DFT results

compound, functional, remark, inverse interface capacitance with relaxed ions [m²/F], added equivalent oxide thickness with relaxed ions [Å]
ZrSiO4(110) on top of Fe(110), r2SCAN+rVV10, an idealized interface; this method failed its lab check, 0.1, 0.0